DFT results

Calculations on Ca$_4$Au$_2$Ge [R$\bar{3}$m] with PBEsol yield a density of states within about 0.4 eV of the Fermi energy of 0.400 states/eV per atom.